DFT results

According to r2SCAN meta-GGA, In2Au3Pd2 (C2/m) has a colour parameter L* of 81, an a* of 5, a b* of 7 and a CIE 1976 a,b chroma of 9.

According to r2SCAN meta-GGA, YGa3 (P63/mmc) has a colour parameter L* of 86, an a* of -1, a b* of 1 and a CIE 1976 a,b chroma of 1.

According to r2SCAN meta-GGA, SnZn2Sc2 (P4/mbm) has a colour parameter L* of 76, an a* of 2, a b* of 1 and a CIE 1976 a,b chroma of 2.

According to r2SCAN meta-GGA, Ni2Mg4La (Cmmm) has a colour parameter L* of 85, an a* of 0.00, a b* of 0.00 and a CIE 1976 a,b chroma of 0.00.

According to r2SCAN meta-GGA, ZnCuRhSr (R3m) has a colour parameter L* of 78, an a* of -2, a b* of 3 and a CIE 1976 a,b chroma of 4.

At the r2SCAN meta-GGA level, In5ZnZr6 (Cmmm) shows a colour parameter L* of 73, an a* of 3, a b* of -1 and a CIE 1976 a,b chroma of 3.

According to r2SCAN meta-GGA, Y3Pt4In4 (Immm) has a colour parameter L* of 76, an a* of 1, a b* of -1 and a CIE 1976 a,b chroma of 1.

At the r2SCAN+rVV10 level, CrCoS2 (P-4m2) shows a colour parameter L* of 64, an a* of 0.00, a b* of -8 and a CIE 1976 a,b chroma of 8.

According to r2SCAN meta-GGA, HoPtIn (P-62m) has a colour parameter L* of 75, an a* of -1, a b* of -1 and a CIE 1976 a,b chroma of 2.

According to r2SCAN meta-GGA, AuCr2V3 (P4/mmm) has a colour parameter L* of 79, an a* of 0.00, a b* of -3 and a CIE 1976 a,b chroma of 3.

According to r2SCAN meta-GGA, Ta4W5Mo4 (C2/m) has a colour parameter L* of 80, an a* of 1, a b* of 3 and a CIE 1976 a,b chroma of 3.

At the r2SCAN meta-GGA level, Rh6SrGeSb3 (P-6m2) shows a colour parameter L* of 77, an a* of -2, a b* of -1 and a CIE 1976 a,b chroma of 2.

According to r2SCAN meta-GGA, Pd8Te (I4/mmm) has a colour parameter L* of 86, an a* of 0.00, a b* of 6 and a CIE 1976 a,b chroma of 6.

At the r2SCAN meta-GGA level, NaAu4Ga2 (P21/c) shows a colour parameter L* of 85, an a* of 0.00, a b* of 2 and a CIE 1976 a,b chroma of 2.

According to r2SCAN meta-GGA, RuNiLaP2 (I-4m2) has a colour parameter L* of 74, an a* of 1, a b* of 3 and a CIE 1976 a,b chroma of 3.

According to r2SCAN meta-GGA, Al3RuLa2 (R-3m) has a colour parameter L* of 81, an a* of 0.00, a b* of 4 and a CIE 1976 a,b chroma of 4.

According to r2SCAN meta-GGA, Y5Ag2Si2 (Cmce) has a colour parameter L* of 73, an a* of 3, a b* of 1 and a CIE 1976 a,b chroma of 3.

At the r2SCAN meta-GGA level, Al3AuPt4La2 (P-4m2) shows a colour parameter L* of 76, an a* of 5, a b* of 10 and a CIE 1976 a,b chroma of 11.

At the r2SCAN meta-GGA level, In2Pt4Pd2B (I4/mmm) shows a colour parameter L* of 82, an a* of 1, a b* of 4 and a CIE 1976 a,b chroma of 4.

At the r2SCAN+rVV10 level, AuGeSe3 (C2/m) shows a colour parameter L* of 66, an a* of 1, a b* of 4 and a CIE 1976 a,b chroma of 4.

According to r2SCAN+rVV10, Ag2BaKTe4 (I4mm) has a colour parameter L* of 50, an a* of 31, a b* of -1 and a CIE 1976 a,b chroma of 31.

At the r2SCAN meta-GGA level, Sr3Si4 (Immm) shows a colour parameter L* of 59, an a* of 4, a b* of -14 and a CIE 1976 a,b chroma of 15.

According to r2SCAN meta-GGA, Au4La3Sr (P4/mmm) has a colour parameter L* of 84, an a* of -7, a b* of 23 and a CIE 1976 a,b chroma of 24.

According to r2SCAN meta-GGA, Y4SbAsS2 (P2/m) has a colour parameter L* of 56, an a* of -2, a b* of -7 and a CIE 1976 a,b chroma of 7.